With rev-vdW-DF2, we obtain for *CH3Cl → *CH3 + *Cl on the Hf/N-terminated HfN(100) facet a d_TS(C-Cl), breaking bond of 2.10 Å, an absolute value of the transition-state imaginary frequency, frozen slab of 232 cm-1, a net adsorbate charge at the transition state from Bader analysis of -0.42 e and an E_ZPE(TS) − E_ZPE(IS) of -0.07 eV.